PtSSe (Se-Pt-S from the bottom) on SnS2 bilayer midway between AbC AbC and AbC BcA stacking, sites lettered from the bottom, anions in capitals, strained to a common lattice / HSE06-D3(BJ) on r²SCAN+rVV10 geometries (remark: not checked against measurements; sensitive to the layer spacing, which this method didn't relax) / stacking energy relative to AbC AbC: 27.31 meV per unit cell
bilayer with PtSe2 below and SnSSe above, AbC CaB stacking, SnSSe layered Se-Sn-S from the bottom, sites lettered from the bottom, anions in capitals, strained to a common lattice / rev-vdW-DF2 (remark: not checked against measurements; sensitive to the choice of valence shells) / stacking energy relative to AbC AbC: 101.34 meV per unit cell / vdW gap d_vdW (atomic plane to atomic plane): 3.698 Å
parallel bilayer of CdI2-type ZnI2 in AbC CaB stacking, sites lettered from the bottom, anions in capitals / rev-vdW-DF2 (remark: not checked against measurements; sensitive to the choice of valence shells) / stacking energy relative to AbC AbC: 70.91 meV per unit cell / vdW gap d_vdW (atomic plane to atomic plane): 4.156 Å
bilayer of BiTeCl (Cl-Bi-Te from the bottom) on BiTeCl (Te-Bi-Cl from the bottom) with its upper layer shifted 1/6 of the cell's long diagonal from AbC CaB stacking, sites lettered from the bottom, anions in capitals, AbC AbC is at 1/3 / r²SCAN+rVV10 (remark: not checked against measurements) / stacking energy relative to AbC AbC: 58.00 meV per unit cell / vdW gap d_vdW (atomic plane to atomic plane): 3.286 Å